Simulation summary

crystal & space group & system & theory & electronic band gap used (HSE06 hybrid functional, spin-orbit effects included) [eV] \\
\hline
AlGa2Te3 & C2/m & temperature: 600, bands: hse06, carriers: holes, doping: 19 & r2SCAN's bands fitted to HSE06's (with spin-orbit coupling) & 1.96 \\